Within PBE+D3(BJ), α-AlLi₃H₆ (+3% uniaxial strain along [0001]) is found to have a hole mass (harmonic mean over directions) of 0.996 m_e. Within PBE+D3(BJ), orthorhombic LaTe₃ [Cmcm] is found to have a volume of 31 Å³/atom.